Formula, Symmetry, Theory, Remark, Result
monoclinic InAsTe3, "P2_1/m, No. 11", r²SCAN+rVV10, -, rigidity modulus 17.0 GPa; Young's modulus 43.3 GPa; Poisson coefficient 0.27; ρ_calc 6.32 g/cm3; bulk modulus under hydrostatic loading 29.2 GPa; universal anisotropy index A^U 0.65
monoclinic CrNbMoO6, "C2/c, No. 15", r²SCAN+U, -, "linear pressure coefficient of Eg -5.1 meV/GPa; computed volume deformation potential of the band gap aV 1.14 eV; computed V(∂Eg^dir/∂V) 0.55 eV; normalized volume derivative of the magnetic moment, (V/M)(dM/dV) 0.23; bulk modulus under hydrostatic loading 222 GPa"
CaHgGe, P63mc, DFT (r2SCAN), -, reflectance at 450 nm 66 %; reflectance at 550 nm 62 %; reflectance at 633 nm 56 %; reflectance at 650 nm 55 %
triclinic Ti4VO8, "P1, No. 1", r²SCAN+U, -, me* (DOS) 2.5 m_e; effective density of states in the conduction band at 300 K 9.7e+19 per cm³; energy distance to the next-lowest conduction band with the same spin orientation 0.09 eV; mh* 6.6 m_e; hole density-of-states effective mass 7.5 m_e; effective valence band density of states (300 K) 5.1e+20 per cm³
hexagonal KNiBr3, "P6_3/mmc, No. 194", hybrid DFT (HSE06), -, computed direct gap Eg^dir 3.59 eV
monoclinic BaNi2Sb2, "C2/m, No. 12", DFT (r2SCAN), -, bandgap calculated with spin–orbit coupling (SOC) 0.00 eV
hexagonal Gd3Mg3Hg2Zn, "P-62m, No. 189", DFT (r2SCAN), -, principal component of the electric field gradient at the gadolinium site 8.68 ×10²¹ V/m²; asymmetry parameter of the electric field gradient at Gd 0.51; Gd NQCC (absolute value) 266 MHz; maximum gadolinium nuclear quadrupole resonance (NQR) frequency 139 MHz; principal component of the electric field gradient at the magnesium site -0.46 ×10²¹ V/m²; asymmetry parameter of the electric field gradient at Mg 0.70
MgV2Se4, C2/m, hybrid DFT (HSE06), -, computed energy gap 1.4 eV
ScPd2Bi, Fm-3m, DFT (r2SCAN), -, unscreened free-electron (Drude) plasma energy 3.40 eV; lowest bulk plasmon energy 12.27 eV; plasmonic FOM (−Re ε/Im ε) at 633 nm 0.39; solar absorptance of an opaque sample 46 %; VLT (10 nm film) 35 %; ⟨ε2^inter⟩ (800–2500 nm) 30
tetragonal Ti2VO6, "P4_2/mnm, No. 136", r²SCAN+U, -, ρ_calc 4.37 g/cm3
Mn3Fe, Pmmm, DFT (r2SCAN), -, ⟨ε2^inter⟩ (800–2500 nm) 29
hexagonal Sc2Pd12Ge7, "P-6, No. 174", DFT (r2SCAN), -, germanium 4p occupation number per atom 2.9; Ge 4p-band center vs. EF (occupied states) -4.06 eV
PrPtSb, P63mc, DFT (r2SCAN), 4f levels left out, bandgap calculated with spin–orbit coupling (SOC) 0.00 eV
tetragonal ZrInBi, "P4/nmm, No. 129", r²SCAN+rVV10, -, ε′(633 nm) -1.9; imaginary part of the dielectric function at 633 nm 34
monoclinic YScZr2P4, "P2/m, No. 10", DFT (r2SCAN), "metallic, and in good metals electrons carry most of the heat", Pugh's ratio B/G 1.55; vl 6.84 km/s; transverse elastic wave velocity vt 4.03 km/s; mean acoustic wave velocity 4.46 km/s; Debye temperature 493 K; minimum lattice thermal conductivity κ_min 1.1 W/(m·K)
orthorhombic Rb2AgSrCl5, "Cmc2_1, No. 36", r²SCAN+rVV10, -, Bader partial charge averaged over Rb sites 0.86 e; Bader partial charge averaged over Ag sites 0.55 e; Bader partial charge averaged over Sr sites 1.62 e; Bader partial charge averaged over Cl sites -0.78 e
orthorhombic Hf3NbB4, "Amm2, No. 38", DFT (r2SCAN), -, interband ε2 at 3 eV 12; interband ε2 at 5 eV 10
MnFeGe, P-62m, DFT (r2SCAN), -, net spin moment 1.7 μ_B/atom
rhombohedral Ca2YAg9, "R-3m, No. 166", DFT (r2SCAN), -, perceptual lightness L* 90; color coordinate a* -2; b* coordinate in CIELAB colour space 14; CIELAB chroma 14
orthorhombic Sc2AuSi, "Amm2, No. 38", DFT (r2SCAN), -, "resistivity × MFP, worst axis 49.8 ×10⁻¹⁶ Ω m²"
La3Pd2Ag9, Immm, DFT (r2SCAN), -, density of states at the Fermi level 0.41 per eV per atom
trigonal CsPu2Br6, "P-31m, No. 162", r²SCAN+U, -, hull distance 2 meV per atom; ρ_calc 4.53 g/cm3
monoclinic La5Pd5Ag2, "C2/m, No. 12", DFT (r2SCAN), -, wavelength at the reflectance minimum 480 nm; reflectance R(λ_dip) 41 %
monoclinic Ba2Nb2O7, "C2/m, No. 12", DFT (r2SCAN), -, average Bader volume of Ba 26.7 Å^3; average Bader volume of Nb 12.1 Å^3; average Bader volume of O 20.6 Å^3
triclinic Ag4SF, "P-1, No. 2", DFT (r2SCAN), -, formation enthalpy -0.5 eV/atom
triclinic Y13Ru2, "P-1, No. 2", DFT (r2SCAN), -, density of states at the Fermi level 0.90 per eV per atom
orthorhombic Rb5NbS4Cl2, "Amm2, No. 38", r²SCAN+rVV10 shifted to the HSE06 gap, -, direct absorption onset at α = 1 μm⁻¹ 3.55 eV; computed blueshift of the absorption onset from the bandgap 0.06 eV; direct absorption onset at α = 10 μm⁻¹ 3.73 eV; optical absorption coefficient for vertical transitions at a wavelength of 589 nm 0.00 per μm; photovoltaic efficiency limit of a 0.5 μm film from direct optical transitions 1.1 %
hexagonal Cs3Mn2H9, "P6_3/mmc, No. 194", DFT (r2SCAN), -, in-plane (ab) electron effective mass 8.9 m_e; electron effective mass along the c axis 2.1 m_e
rhombohedral Sc4PdInAl2, "R-3m, No. 166", DFT (r2SCAN), -, bulk elastic modulus 87 GPa
Ca2Co3O8, P63mc, hybrid DFT (HSE06), -, maximum absolute local magnetic moment on Co (atomic-sphere integration) 0.86 μ_B; maximum absolute local magnetic moment on O (atomic-sphere integration) 0.17 μ_B
orthorhombic NaSrAsO4, "Pnma, No. 62", r²SCAN shifted to the HSE06 gap, -, index of refraction for a-polarized light (589 nm) 1.64; refractive index for 589 nm light polarised parallel to the b-axis 1.62; refractive index nc at 589 nm 1.65
monoclinic Rb2InSb2, "C2/m, No. 12", r²SCAN+rVV10, -, solar absorptance of an opaque sample 67 %; VLT (10 nm film) 41 %; energy width ΔE of the hyperbolic window 0.17 eV; ⟨ε2^inter⟩ (800–2500 nm) 3.6